Calculated properties

crystal  space group  method  remark  formation energy referenced to the Pmn21 phases of PtSbSe and PtBiSe [meV/atom]
monoclinic Pt₄BiSb₃Se₄  Cm, #8  DFT (PBEsol)  -  -2.193
monoclinic Pt₄Bi₃SbSe₄  Cm, #8  PET-MAD-S 1.6 (machine-learned potential)  -  -0.269
monoclinic Pt₂BiSbSe₂  Pm, #6  DFT-LDA  doubtful: it includes the strain energy of another functional's geometry  -0.200